Calculated properties

| Compound | Space group | Case | Theory | Mean distance from N to 4 Zn neighbours (for the defect's N, 64-site cell, one k-point) [Å] |
|---|---|---|---|---|
| zinc-blende ZnSe | F-43m | N on Se's site, charge -1, Td symmetry | PBEsol at r2SCAN's lattice | 1.967 |